Calculated properties

## CaMn$_{2}$P$_{2}$ in P$\bar{3}$m1, alternating spin-up and spin-down (11$\bar{2}$0) planes
DFT (PBEsol) results
magnetic moment: 0.0 μB per atom

## GaN$_{2}$Y in P4/mmm, 3 GPa
DFT (PBEsol) results
calculated energy band gap: 0.0 eV

## omega-phase Ti
DFT (PBE) results
N(E$_{F}$): 0.903 states/eV per atom

## ordered Mg$_{0.5}$Zn$_{0.5}$Al$_{2}$O$_{4}$ in F$\bar{4}$3m, ε$_{biax}$ = +1.2% in the (001) plane
rigid-ion Morse (force field) results
V/N: 9 A^3/atom